crystal	case	method	remark	result
amorphous gallium-zinc oxide (1:2 Ga:Zn)	O atom (neighbours Ga at 1.81 Å (which has 4 O), Ga at 1.83 Å (4 O), Zn at 2.01 Å (4 O)), defect-free, quenched sample 3	LAK ΔSCF on r2SCAN geometries	not checked against measurements; a learned potential made the glass	O 1s BE shift vs. mean O BE of the defect-free film 0.09 eV
Al2O3 film on (0001)-oriented 4H-SiC	O atom (bonded to 1 H at 0.97 Å, 1 Si at 1.73 Å and 1 Al at 1.93 Å; bonded to the added H; 0.8 Å into the amorphous Al2O3 from the interface at the Si face (0001) of 4H-SiC) at interstitial H (charge +1; 1.2 Å into the amorphous Al2O3 from the interface at the Si face (0001) of 4H-SiC) in a stack	PBEsol ΔSCF on HSE06 geometries	atoms' shifts narrowly missed their lab check; one small model of the interface	core-level shift (CLS) of O 1s from its mean binding energy inside the pristine (defect-free) amorphous Al2O3 1.65 eV; initial-state contribution to the O 1s core-level shift relative to the mean line position inside defect-free amorphous Al2O3 1.56 eV; final-state term in ΔEB(O 1s), taking the interior mean of the defect-free amorphous Al2O3 as zero 0.09 eV
bare (110)-oriented tantalum surface	O atom (bonded to 3 Ta of the surface) of adsorbed atomic O, coverage 0.81 per nm²	RPBE ΔSCF on r2SCAN+rVV10 geometries	not checked against measurements	work-function-corrected O 1s binding energy shift vs. O with 2 bonded H neighbours in H2O vapour (Φ of the adsorbate-free surface added) -4.61 eV
amorphous HfO2/amorphous InGaZn4O7 heterostructure	O atom (bonded to 1 H at 1.02 Å, 1 Ga at 1.84 Å and 1 Hf at 2.15 Å; bonded to the added H; at the interface) at an O vacancy with added 2 H (charge +4; 1.8 Å into the amorphous HfO2 from the interface) in a stack	r2SCAN ΔSCF on HSE06 geometries	atoms' shifts narrowly missed their lab check; one small model of the interface; includes a wider rearrangement of the stack; the passivant doesn't stay bonded at the defect	core-level O 1s binding-energy shift (relative to the mean line inside the atom's own layer without the defect) 2.45 eV
a-InGaZnO (In:Ga:Zn = 1:3:6)	hydroxyl's O at interstitial H (charge +1)	HSE06 ΔSCF on r2SCAN geometries	a learned potential made the glass; without the cell's charged background, about 0.2 eV higher per unit of positive charge; some sites aren't minima in HSE06; some sites include a lasting rearrangement of the glass	O 1s XPS binding energy shift from the oxygen average of the defect-free film, mean of the 6 sites coordinated to 1 In and 2 Zn 1.19 eV; ΔEB(O 1s) relative to the O average in the defect-free film (mean of the 8 sites coordinated to 3 Zn) 1.60 eV
amorphous gallium-zinc oxide (1:5 Ga:Zn)	O atom (of a hydroxyl; neighbours Zn at 1.97 Å (which has 4 O), Zn at 2.04 Å (4 O), Zn at 2.12 Å (5 O); H at 0.987 Å; 0.99 Å from the defect) at interstitial H (charge +1; as a hydroxyl; nearest metals Zn at 2.4 Å, Zn at 2.4 Å, Zn at 2.5 Å, Zn at 2.5 Å and Zn at 2.7 Å)	LAK ΔSCF on r2SCAN geometries	a learned potential made the glass; without the cell's charged background, about 0.2 eV higher per unit of positive charge	O 1s BE shift vs. mean O BE of the defect-free film 1.39 eV
amorphous In-Ga-Zn oxide (In:Ga:Zn = 3:2:1)	O atom (neighbours Ga at 1.92 Å (which has 4 O), Ga at 1.96 Å (4 O), Ga at 1.97 Å (4 O), In at 2.45 Å (6 O); 2.22 Å from the defect) at an O vacancy (charge +2; the missing O was bonded to 1 In and 2 Ga; nearest metals Ga at 1.9 Å, Ga at 2.1 Å, In at 2.1 Å, In at 3.3 Å and Ga at 3.5 Å)	LAK ΔSCF on r2SCAN geometries	not checked against measurements; a learned potential made the glass; includes a lasting rearrangement of the glass; without the cell's charged background, about 0.2 eV higher per unit of positive charge	O 1s BE shift vs. mean O BE of the defect-free film 1.48 eV
nitrided SiO2 layer on (11-20)-oriented 4H-SiC	O atom (bonded to 2 Si at 1.59 to 1.74 Å with an angle of 128°; 2.2 Å from the defect's centre; 4.0 Å into the amorphous SiO2 from the interface) at interstitial H (charge -1; 3.5 Å into the amorphous SiO2 from the interface) in a stack	PBEsol ΔSCF on HSE06 geometries	atoms' shifts narrowly missed their lab check; one small model of the interface	O 1s BE shift vs. the same atom without the defect -2.32 eV; initial-state term of ΔEB(O 1s) relative to the same atom in the defect-free model -2.11 eV; final-state (screening) contribution to the O 1s binding energy shift relative to the same atom in the defect-free structure -0.21 eV